Simulation summary

H-covered Si(001)-2×1, reaction Ga(CH3)3(g) + H* → Ga(CH3)2* + CH4(g) (exchange with a surface group; the two bonds swap partners) at a surface Si atom, 2.36 nm² cell; RPBE//r2SCAN+rVV10 (remark: not checked against measurements); activation barrier (from the adsorbed state): 1.18 eV; transition-state energy (relative to the separated reactants): 1.44 eV; reverse barrier (from the adsorbed products): 1.82 eV; overall barrier (largest rise from any state to a later one, desorption included): 1.44 eV
ferroelectric orthorhombic ZrO<sub>2</sub>, P-for-Zr substitution (P<sub>Zr</sub>); r2SCAN with HSE06 band edges (remark: this method missed its lab check on levels); zero phonon line (hole capture at charge -1): 2.97 eV; relaxation energy (hole capture at charge -1): 1.24 eV; mean phonon energy (hole capture at charge -1): 72 meV; lower bound on the Huang Rhys factor (hole capture at charge -1): 17.2; classical barrier to nonradiative capture (hole capture at charge -1): 0.61 eV; emission width at 300 K (hole capture at charge -1): 0.75 eV
amorphous Al<sub>2</sub>O<sub>3</sub> on an amorphous SiO<sub>2</sub> substrate, Al atom (bonded to 4 O at 1.70 to 1.93 Å; 2.6 Å from the defect's centre; 3.0 Å into the amorphous Al2O3 from the interface) at an O vacancy (charge +2; 0.6 Å into the amorphous Al2O3 from the interface) in a stack; HSE06 hybrid DFT (remark: one small model of the interface); intrinsic-atomic-orbital (IAO) charge of Al (ground state): 1.40 e
a-HfO<sub>2</sub> with an OH site density of 6.7 sites/nm², reaction O-H* + Hf(OtBu)4 → O-Hf(OtBu)3* + tBuOH (Hf(OtBu)4 = tetrakis(tert-butoxo)hafnium) at a full inhibitor layer of (dimethylamino)trimethylsilane (bound by SiMe3(NMe2) + H* → SiC3H9* + C2H7N; 2.5 per nm²), 1.19 nm² periodic slab model; rev-vdW-DF2//r2SCAN+rVV10 (remark: not checked against measurements; a surface atom is drawn up, over an unknown barrier; one patch of a glass that a learned potential made); reaction energy (from the separated reactants to the adsorbed products): 0.41 eV; reaction energy (from the separated reactants to the separated products): 0.74 eV
B-Ta2O5 [C2/c], Mn on Ta's site; r2SCAN with HSE06 band edges (remark: this method missed its lab check on levels); zero phonon line (hole capture at charge -2): 2.89 eV; relaxation energy (hole capture at charge -2): 0.94 eV; mean phonon energy (hole capture at charge -2): 82 meV; lower bound on the Huang Rhys factor (hole capture at charge -2): 11.4; classical barrier to nonradiative capture (hole capture at charge -2): 1.01 eV; emission width at 300 K (hole capture at charge -2): 0.68 eV
MnP-type NiSi [Pnma], Co on Ni's site next to a vacancy of Ni, in the lowest form on its migration path; GGA-PBEsol (remark: a rival form or path lies close; not checked against measurements); lowest principal value of the elastic dipole (positive if it expands the crystal): -8.3 eV; middle principal value of the elastic dipole (positive if it expands the crystal): -6.3 eV; highest principal value of the elastic dipole (positive if it expands the crystal): -4.8 eV
amorphous SiO2 with 4.1 OH per nm², Si atom (in Cl5Si2; bonded to 3 Cl and Si) of the adsorbed product of the step O-H* + Si2Cl6 → O-Si(SiCl3)Cl2* + HCl (SiCl3 = trichlorosilyl), coverage 0.69 per nm²; r2SCAN ΔSCF on r2SCAN+rVV10 geometries (remark: its lab check passed, but had no case like this; one small patch, and a learned potential made the glass; the surface is metastable, as it has a lower form; the product may have lower forms); core-level Si 2p3/2 binding energy (from the vacuum level of the adsorbate-free surface, calibrated to one measured line): 108.66 eV; core-level Si 2p3/2 binding-energy shift (relative to the substrate's own line): -0.20 eV; initial-state part of the Si 2p3/2 shift (relative to the substrate's own line): 0.51 eV; final-state (screening) part of the Si 2p3/2 shift (relative to the substrate's own line): -0.71 eV
surface decomposition of CH<sub>3</sub>CH<sub>2</sub>CH<sub>2</sub>* to CH<sub>3</sub>CH<sub>2</sub>CH* + H* on the Si termination of Mo<sub>3</sub>Si(110); harmonic transition-state theory on rev-vdW-DF2 (remark: this method missed its lab check on barriers); log10 of the forward rate constant in s⁻¹ (200 °C): 4.8; log10 of the forward rate constant in s⁻¹ (300 °C): 6.3; log10 of the forward rate constant in s⁻¹ (400 °C): 7.3; log10 of the backward rate constant in s⁻¹ (300 °C, per site at unit coverages): 11.3